Computed values

- cubic gallium(III) arsenide, N-Zn pair (N$_\text{As}$–Zn$_\text{Ga}$), charge -1, C3v symmetry: DFT (r2SCAN) mean distance from N to 3 Ga neighbours (for the defect's N, 64-site cell, one k-point) 2.032 Å, net spin moment 0 μB